Calculated properties

When missing O atom with Cl added, near the boundary of amorphous SiO$_{2}$ on amorphous InGaZnO$_{4}$ (model 2) (6.6 Å into the amorphous InGaZnO4 from interface 1) is calculated with HISS (remark: one site in one model; a nearby site is lower; a lower state of another sort isn't counted; a lower structure may be missing; not checked against measurements), the chlorine binding energy (positive when bound, relative to the free atom) for E$_{F}$ at the top of the valence band of amorphous InGaZnO$_{4}$ is 1.36 eV and the chlorine binding energy (positive when bound, relative to the free atom) for a midgap Fermi level in amorphous InGaZnO$_{4}$ is 3.14 eV.